Computed values

Formula, Space group, Theory, Result
Bi2CuIrO6, P21/c, HSE, calculated smallest direct gap 0.76 eV
monoclinic Zn₃ScY, "C2/m, #12", r²SCAN, "resistivity × MFP, worst axis 47.2 ×10⁻¹⁶ Ω m²"